Simulation summary

With PBEsol0, we obtain for EuLiTeF [P4/nmm] a maximum atom-resolved spin moment of 6.861 Bohr magnetons.
Calculations on RbGdSeS [P2/m] with MGGAC yield a maximum atom-resolved spin moment of 6.813 Bohr magnetons.
Calculations on Sr2VO3 [P-3m1] with r2SCAN+D3(BJ) (remark: not the ground state) yield a maximum atom-resolved spin moment of 2.422 Bohr magnetons.
With HSE12s, we obtain for CsGdSeS [P2/m] (1:1 superlattice) a maximum atom-resolved spin moment of 7.041 Bohr magnetons.
With PBEsol+U, we obtain for zircon DyVO4 a maximum atom-resolved spin moment of 4.922 Bohr magnetons. When DyVO4 (I41/amd) is measured, the ordered moment is 9 μB (for Dy, 1.85 K).
With PBEsol, we obtain for Eu4Bi2O [I4/mmm] a maximum atom-resolved spin moment of 6.638 Bohr magnetons.
Calculations on Ce2AgAuGe2 [P3m1] (1:1 superlattice) with r2SCAN yield a maximum atom-resolved spin moment of 0.759 Bohr magnetons.
With HSE06, we obtain for MnPtS4 [C2/m] a maximum atom-resolved spin moment of 3.496 Bohr magnetons and a median energy of optical excitations of 2.530 eV.
With HSE06, we obtain for Gd2VAsO8 [Pmma] (2:2 superlattice) a maximum atom-resolved spin moment of 6.943 Bohr magnetons.
With sX-LDA, we obtain for VSe2 [P-3m1] a maximum atom-resolved spin moment of 2.032 Bohr magnetons.
Calculations on Cu2CrSbTe4 [R-3m] (2:2 superlattice) with PBEsol yield a maximum atom-resolved spin moment of 3.149 Bohr magnetons.
With LDA+SOC, we obtain for Cs2MnCdBr6 [P-6m2] (2:2 superlattice) (remark: not the ground state) a maximum atom-resolved spin moment of 4.336 Bohr magnetons and a maximum on-site orbital magnetic moment (absolute value) of 0.015 Bohr magnetons.
With PBEsol, we obtain for BaSrCuO3 [Pmmm] (1 + 1 superlattice) (remark: doubtful) a maximum atom-resolved spin moment of 0.105 Bohr magnetons.